Calculated properties

## Ba2Pd5Ge4 in Fmmm
r2SCAN meta-GGA results
ħω_p: 3.81 eV
r.m.s. Fermi speed: 4.93 ×10⁵ m/s
figure of merit ρ0λ: 17.4 ×10⁻¹⁶ Ω m²
min. plasma freq.: 3.29 eV
ωp,max: 4.15 eV
resistivity × MFP along the best axis: 15.3 ×10⁻¹⁶ Ω m²